ZrSnTe4 in Imma was studied in DFT (LDA), where its calculated E$_g$ equals 0.00 eV.

Within SG4, an Y dopant on a La site (Y$_{La}$) in Au4 Ga3 La2 Zn1 in C222, No. 21 (1 in 6) is found to have an electronic density of states near the Fermi level (within about 0.4 eV) of 0.549 states/eV per atom.

Within rMGGAC, a neutral missing Ta atom (V$_{Ta}$) (site 2 of 2) in C2 In1 P1 Ta4 in P$\bar{6}$m2, No. 187 (32-atom cell) is found to have an electronic density of states near the Fermi level (within about 0.4 eV) of 0.324 states/eV per atom.

Within BEEF-vdW, Sr8TeSe3H8 in C2/m (remark: doubtful: it includes the strain energy of another functional's geometry) is found to have a ΔE$_{mix}$ vs. I4/mmm Sr$_2$TeH$_2$ and I4/mmm Sr$_2$SeH$_2$ of 5.701 meV/atom.